Simulation summary

* SiHF3_ads on tungsten (110): RPBE//rev-vdW-DF2 (remark: the same calculation in rev-vdW-DF2 missed its lab check; some starts fell apart, so it may be short-lived) chemisorption or physisorption energy (negative if bound) 0.15 eV, formation energy taking HF(g), SiH4(g) and H2(g) as reference states -3.37 eV
* AlMe2Cl adsorbed on α-quartz SiO2(0001) with 9.7 F per nm², adsorbed without dissociation, 0.70/nm²: CCSD(T)-corrected RPA+rSE//r2SCAN+rVV10 (remark: not checked against measurements; counts from the monomer, though the vapour can be largely dimers; at best metastable, as a reacted form is lower in r2SCAN+rVV10) E_slab+ads − E_slab − E_ads,free -0.47 eV
* MeOH adsorbed on bare bixbyite Y2O3(111), adsorbed without dissociation, 0.52/nm²: ωB97M-V//r2SCAN+rVV10 (remark: at best metastable, as a reacted form is lower in r2SCAN+rVV10) E_slab+ads − E_slab − E_ads,free -1.09 eV
* Ta(NMe2)5 adsorbed on bare α-Al2O3(0001), adsorbed without dissociation, 0.73/nm²: rev-vdW-DF2//r2SCAN+rVV10 (remark: not checked against measurements; partly dissociated, with a bond stretched by over 18%; at best metastable, as a reacted form is lower in r2SCAN+rVV10) E_slab+ads − E_slab − E_ads,free -2.30 eV
* N2O adsorbed on Si(100)-(2×1), with one NH2 and one H on each dimer, and every NH2 on the same side of the row, coverage 0.85 per nm², intact: rev-vdW-DF2//r2SCAN+rVV10 (remark: not checked against measurements; at best metastable, as a reacted form is lower in r2SCAN+rVV10) E_slab+ads − E_slab − E_ads,free -0.19 eV
* SiCl3I adsorbate on Ru/Si-terminated RuSi(110) in the CsCl structure: r2SCAN+rVV10//rev-vdW-DF2 (remark: the same calculation in rev-vdW-DF2 missed its lab check) chemisorption or physisorption energy (negative if bound) -0.84 eV, formation energy referenced to gas-phase HCl, SiH4, HI and H2 -3.98 eV
* Co(CO)3(NO) on clean TiN(100), adsorbed without dissociation, 0.86/nm²: r2SCAN+rVV10 (remark: this method missed its lab check; partly dissociated, with a bond stretched by over 18%) E_slab+ads − E_slab − E_ads,free -2.66 eV
* PH3 adsorbed on Ru(0001), with a full layer of H in fcc hollows, coverage 0.99 per nm², intact: rev-vdW-DF2 (remark: not checked against measurements) E_slab+ads − E_slab − E_ads,free -0.52 eV
* Al(CH3CH(CH2)CH3)F2 adsorbed on Al-terminated Al3Ta(110): rev-vdW-DF2 (remark: this method missed its lab check) chemisorption or physisorption energy (negative if bound) -2.26 eV, formation energy relative to Al(s), CH4(g), HF(g) and H2(g) -2.38 eV
* EtSH adsorbed on chlorinated monoclinic HfO2(-111), with 2.3 terminal Cl and 6.9 bridging Cl per nm², adsorbed without dissociation, 0.76/nm²: r2SCAN+rVV10 (remark: not checked against measurements) E_slab+ads − E_slab − E_ads,free -0.42 eV
* InCp adsorbed on hydroxylated β-Ga2O3(010), with 5.8 terminal OH and 5.8 bridging OH per nm², adsorbed without dissociation, 0.73/nm²: r2SCAN+rVV10 (remark: not checked against measurements) E_slab+ads − E_slab − E_ads,free -0.79 eV
* TaCl5 on 2×1-reconstructed Si0.5Ge0.5(100) with both atoms of each dimer capped by one Cl, adsorbed without dissociation, 0.82/nm²: RPBE-D3//r2SCAN+rVV10 (remark: not checked against measurements; one random arrangement of the alloy) E_slab+ads − E_slab − E_ads,free -0.25 eV
* Mo(NMe2)4 adsorbed on bare Mo(110), adsorbed without dissociation, 0.89/nm²: rev-vdW-DF2 (remark: the same calculation in r2SCAN+rVV10 missed its lab check; partly dissociated, with a bond stretched by over 18%) E_slab+ads − E_slab − E_ads,free -3.90 eV
* CH2NH adsorbate on the Si/Ti-terminated Ti5Si3(0001) facet: RPBE//rev-vdW-DF2 (remark: the same calculation in rev-vdW-DF2 missed its lab check; its magnetic state may differ from rev-vdW-DF2's; the program warned about an electronic state) chemisorption or physisorption energy (negative if bound) -1.80 eV, formation energy taking CH4(g), NH3(g) and H2(g) as reference states 0.66 eV
* EtNH2 adsorbed on a free monolayer of MoS2, adsorbed without dissociation, 0.72/nm²: rev-vdW-DF2//r2SCAN+rVV10 (remark: not checked against measurements) E_slab+ads − E_slab − E_ads,free -0.32 eV
* HfCp2Me2 adsorbed on 4H-SiC(0001), with one OH on each top Si atom, adsorbed without dissociation, 1.02/nm²: RPBE-D3//r2SCAN+rVV10 (remark: not checked against measurements; an idealized termination) E_slab+ads − E_slab − E_ads,free -0.61 eV
* AlMe3 adsorbed on amorphous Si3N4 with 4.3 NH2 and 4.3 NH per nm², coverage 0.86 per nm², intact: HSE06-D3//r2SCAN+rVV10 (remark: not checked against measurements; one small patch, and a learned potential made the glass; counts from the monomer, though the vapour can be largely dimers; the surface is metastable, as it has a lower form) E_slab+ads − E_slab − E_ads,free -1.79 eV
* MoO2Cl2 adsorbed on bare AlN(10-10), coverage 1.08 per nm², intact: HSE06-D3//r2SCAN+rVV10 (remark: not checked against measurements; partly dissociated, with a bond stretched by over 18%; at best metastable, as a reacted form is lower in r2SCAN+rVV10) E_slab+ads − E_slab − E_ads,free -4.84 eV
* Al(CH3)3 on Al/Ni-terminated NiAl(110) in the presence of preadsorbed CH3 (7.5 × 10¹⁴ cm⁻²), A = 0.94 nm²: RPBE//rev-vdW-DF2 (remark: the same calculation in rev-vdW-DF2 missed its lab check on clean surfaces) chemisorption or physisorption energy (negative if bound) 0.16 eV
* CO on the Si-terminated (111) surface of NiSi2: RPBE//rev-vdW-DF2 (remark: the same calculation in rev-vdW-DF2 missed its lab check) chemisorption or physisorption energy (negative if bound) 0.03 eV, formation energy taking CH4(g), H2O(g) and H2(g) as reference states 2.75 eV
* Zn(C2H5)2_ads on iridium (111): rev-vdW-DF2 (remark: this method missed its lab check; some starts fell apart, so it may be short-lived) chemisorption or physisorption energy (negative if bound) -1.87 eV, formation energy referenced to solid Zn and gas-phase CH4 and H2 1.87 eV
* MoO2Cl2 over fluorinated rutile SnO2(110) bearing F at 4.7 nm⁻² in terminal and 4.7 nm⁻² in bridging sites, adsorbed without dissociation, 0.78/nm²: RPBE-D3//r2SCAN+rVV10 (remark: not checked against measurements; depends on the slab's thickness; at best metastable, as a reacted form is lower in r2SCAN+rVV10) E_slab+ads − E_slab − E_ads,free -0.08 eV
* SiHF3/IrSi(011), Si-terminated, axes b < a < c: rev-vdW-DF2 (remark: this method missed its lab check) chemisorption or physisorption energy (negative if bound) -0.24 eV, formation energy taking HF(g), SiH4(g) and H2(g) as reference states -4.16 eV
* Co(CO)3(NO)/anatase TiO2(101) adsorption system with a bare substrate, adsorbed without dissociation, 0.86/nm²: RPBE-D3//r2SCAN+rVV10 (remark: not checked against measurements) E_slab+ads − E_slab − E_ads,free -0.45 eV
* RuF3 on the Al-terminated (100) surface of RuAl: rev-vdW-DF2 (remark: this method missed its lab check; some starts fell apart, so it may be short-lived) chemisorption or physisorption energy (negative if bound) -6.58 eV, formation energy referenced to solid Ru and gas-phase HF and H2 -2.14 eV
* tBuCOOH adsorbed on bare β-Mo2N(001), adsorbed without dissociation, 0.69/nm²: rev-vdW-DF2 (remark: the same calculation in r2SCAN+rVV10 missed its lab check; the surface is metastable, as it has a lower form) E_slab+ads − E_slab − E_ads,free -1.80 eV
* cyclo-CH(CH2CH3)CH2CH2CH2CH2 adsorption structure on Rh(211): r2SCAN+rVV10//rev-vdW-DF2 (remark: the same calculation in rev-vdW-DF2 missed its lab check; the slab's lower magnetic state isn't used) chemisorption or physisorption energy (negative if bound) -1.22 eV, E_f (vs. CH4(g), H2(g)) 4.05 eV
* AlH2I adsorbed on Cu(111): optB88-vdW//rev-vdW-DF2 (remark: the same calculation in rev-vdW-DF2 missed its lab check) chemisorption or physisorption energy (negative if bound) -1.88 eV, formation energy referenced to solid Al and gas-phase HI and H2 -2.13 eV
* ZrCl4 adsorbed on bare GaN(10-10), coverage 1.01 per nm², intact: ωB97M-V//r2SCAN+rVV10 (remark: not checked against measurements) E_slab+ads − E_slab − E_ads,free -4.31 eV
* cyclic CH(CH2CH3)CH2CH2CH2CH2 adsorbed on Si-terminated CoSi2(111): optB88-vdW//rev-vdW-DF2 (remark: the same calculation in rev-vdW-DF2 missed its lab check) chemisorption or physisorption energy (negative if bound) -0.67 eV, E_f (vs. CH4(g), H2(g)) 3.98 eV
* AlCl3 adsorbed on Ge(100)-(2×1), with one Cl on each dimer atom, coverage 0.78 per nm², intact: RPBE-D3//r2SCAN+rVV10 (remark: not checked against measurements; counts from the monomer, though the vapour can be largely dimers) E_slab+ads − E_slab − E_ads,free -0.38 eV
* SiH3(NMe2) adsorbed on hydroxylated hexagonal La2O3(0001), with 10.0 OH per nm², adsorbed without dissociation, 0.83/nm²: RPBE-D3//r2SCAN+rVV10 (remark: not checked against measurements; one of several forms of this termination; the surface is metastable, as it has a lower form) E_slab+ads − E_slab − E_ads,free -0.74 eV